Computed values

| Formula | Space group | Theory | Result |
|---|---|---|---|
| tetragonal Sc3VPt12 | P4/mmm, no. 123 | r²SCAN | shortest Pt–Pt distance 2.74 Å; minimum V–Pt interatomic distance 2.74 Å; minimum Sc–Pt interatomic distance 2.79 Å |
| tetragonal LaRhPdSb2 | P4/nmm, no. 129 | r²SCAN | minimum Rh–Sb interatomic distance 2.59 Å; minimum Pd–Sb interatomic distance 2.71 Å; minimum La–Pd interatomic distance 3.46 Å |